Computed values

With DD-r²SCAN, we obtain for interstitial Ti in monoclinic HfO2 (P21/c) (net spin 0 μB at charge 0 and 1 μB at charge -1) (remark: the spin is unsure; a lower electronic state was found; from an extrapolated curve; such barriers missed their lab check, and real ones can be far lower) a classical e⁻ capture barrier (CCD curve crossing, q_initial = 0) of 0.01 eV and a non-radiative electron-capture barrier by Marcus theory, starting from charge state 0 of 0.00 eV.